Crystal	Symmetry	System	Functional	Remark	Result
InCrO4F	C2/m	(001) surface, ending in F over InO2, from the bulk band edges	r²SCAN	-	conduction band minimum below the vacuum level 6.86 eV
AlHg2CuSe4	I-4, no. 82	Va_Al	r2SCAN+rVV10 with HSE06 band edges	further charges may be stable	unpaired-spin count for q = 0 1; unpaired-spin count for q = -1 0.00; unpaired-spin count for q = -3 0.00
Co3Pt5	P4/mmm	(001) surface, ending in Pt over Co, Pt and Co	r²SCAN	-	electron work function 5.17 eV
CaB4S7	Pmn21, no. 31	F_S, Wyckoff site 4b, x = 0.12, y = 0.33, z = 0.47, growth conditions minimizing the defect formation energy	r2SCAN with HSE06 band edges	-	defect formation energy ΔHD,q (q = +1, EF = EV) -0.42 eV; defect formation energy ΔHD,q (q = 0, EF = EV) 2.37 eV; defect formation energy ΔHD,q (q = -1, EF = EV) 5.38 eV
Al3PdRhNiZr3(11-21)	P-6, no. 174	outermost layer NiAl, subsurface Zr and, on the other side, outermost layer RhPd, subsurface 2 Zr	r²SCAN	-	mean E_surf 1.84 J/m2; mean tensile surface stress τ (in-plane average) 1.8 N/m
B2 cesium chloride(2 1 1)	-	outermost layer a half layer of CsCl, subsurface CsCl	r2SCAN+rVV10	-	occupied surface-state energy referenced to the valence band top 0.18 eV; azimuthally averaged tensile surface stress 0.2 N/m
Si2NCl5(0 1 0)	P21/c, no. 14	outermost layer Cl, subsurface Cl and Cl	r2SCAN+rVV10	-	surface formation energy 0.08 J/m2
CaMgGe2O6	C2/c	Al on Ge's site	r2SCAN with HSE06 band edges	further charges may be stable	unpaired-spin count for q = +2 1; unpaired-spin count for q = 0 1; unpaired-spin count for q = -1 0.00
NaRbO(1 0 1)	P4/nmm, no. 129	outermost layer Rb, subsurface Na, from the bulk band edges	r²SCAN	-	conduction band minimum below the vacuum level -0.89 eV
potassium germanyl phosphate (KGeO(PO₄))	#33	thulium-on-potassium substitution, 4a site at x = 0.12, y = 0.78, z = 0.25, growth conditions giving the lowest defect formation energy	r2SCAN with HSE06 band edges	further charges may be stable	defect formation energy at mid-gap 2.35 eV
InNa3Cl6(0001)	P-31c, no. 163	outermost layer Na, subsurface 3 Cl, from the bulk band edges	r2SCAN+rVV10	-	conduction band minimum below the vacuum level 4.67 eV
Sn4Te5	P-3m1, no. 164	-	r2SCAN+rVV10	-	strain ε of the layer when freed from the bulk -0.7 %; repeat distance per layer in the bulk 17.59 Å; closest atomic contact between neighboring layers 3.88 Å
bixbyite scandia	-	Va_O^{×}, neutral charge state	RPA+ on r2SCAN's orbitals	this method missed its lab check	E_form vs. ½ O2(g) 7.03 eV
Sr2PO3N	Pnma, no. 62	S_N	r2SCAN with HSE06 band edges	-	E(+1/-1) - E_VBM 3.62 eV; E_CBM - E(+1/-1) 1.62 eV
cubic STO	-	Ni_Sr	HSE	The perfect crystal gains by a distortion that a defect or a carrier set off in another calculation, so it is probably unstable at 0 K, and these numbers are for the undistorted form	E(+2/+1) - E_VBM 0.21 eV; E_CBM - E(+2/+1) 3.12 eV; E(+1/0) - E_VBM 1.14 eV; E_CBM - E(+1/0) 2.20 eV; E(0/-1) - E_VBM 2.88 eV; E_CBM - E(0/-1) 0.46 eV
CaSc2O4	Cmcm	Fe on Sc's site	HSE	-	E(+2/+1) - E_VBM 0.22 eV; E_CBM - E(+2/+1) 4.27 eV; E(+1/0) - E_VBM 0.68 eV; E_CBM - E(+1/0) 3.80 eV; E(0/-1) - E_VBM 2.82 eV; E_CBM - E(0/-1) 1.67 eV